DFT results

r²SCAN predicts that AlMo3C2 in P63/mmc, No. 194 (+1.2% biaxial strain in the (0001) plane) has a calculated energy band gap of 0.0 eV.
DFT-LDA predicts that SiSn in P-6m2 has a C33 of 152.4 GPa, a C44 of 32.19 GPa, a VRH Poisson's ratio of 0.235, a HV (empirical estimate) of 6.423 GPa, a polycrystalline P-wave velocity of 5.096 km/s and a vt (polycrystal) of 3.001 km/s.
GGA-PBEsol predicts that MgZn2Te3 in P63mc has a volume of 30 Å3/atom.
PET-OMat-S (machine-learned potential) predicts that TiAl4C4 in P-3m1, No. 164 (+3% uniaxial strain along [1-100]) has a strain energy per atom of 8.610 meV atom⁻¹ and a tension-positive uniaxial stress of 8.002 GPa.
GFN1-xTB (tight binding) predicts that ordered WS0.75SeTe0.25 in P3m1, No. 156 (at 1 GPa) has a calculated minimum direct band gap of 1.431 eV.
optB88-vdW gives TiCa3CAs2 in P-6m2, No. 187 (at 4 GPa) (remark: not the ground state) a density of states N(E) averaged over approximately EF ± 0.2 eV of 0.569 states/eV per atom, a DOS spin polarization near EF of 1.62 % and a largest local magnetic moment (spin contribution) of 0.647 μB.
GGA-PBEsol gives EuPbSeTe in R3m (-0.75% biaxial strain in the (0001) plane) a largest local magnetic moment (spin contribution) of 6.613 μB, a strain energy per atom of 0.725 meV atom⁻¹ and a direction-averaged in-plane stress σip (positive for tension) of -0.462 GPa.
Measurements on LiNbO3 (R3c) find a band gap of 4.0 eV (approximate value). GW (G0W0@PBE) gives ferroelectric lithium niobate in R3c, No. 161 a calculated energy band gap of 5.0 eV.
GGA-PBE gives BiCe2O2 in I4/mmm, No. 139 (+1.5% biaxial strain in the (100) plane) a calculated energy band gap of 0.0 eV.
PET-OMat-S (machine-learned potential) predicts that FeMn in P4/mmm, No. 123 (-3% biaxial strain in the (100) plane) (remark: without LO-TO splitting) has a highest Γ-point phonon frequency of 267 cm⁻¹.
GGA-PBEsol gives SnMg4N4 in P-43m, No. 215 a density ρ of 3.837 g/cm3, an average nearest-neighbor distance of 2.085 angstrom, a cell length a of 4.901 angstrom and an average of the 4 shortest interatomic distances from the Sn site of 2.189 angstrom.
GGA-PBEsol gives ordered Sn0.5Si0.5C in P3m1, No. 156 (remark: doubtful: it includes the strain energy of another functional's geometry) a heat of formation of 0.5 eV/atom.